First-principles data

zincblende Si0.5Ge0.5, carbon substituting for silicon adjacent to a hydrogen interstitial defect, an ordered alloy, charge 0, spin 1/2, about C3v symmetry, nucleus: Ge with 1 H at 2.16 Å and 3 Si at 2.35 Å, with the most spin by PBEsol on HSE06 geometries (remark: the isotropic part lacks core polarization) => isotropic ⁷³Ge hyperfine coupling a -22.0 MHz, axial ⁷³Ge hyperfine coupling b (A∥ = a + 2b) -20.1 MHz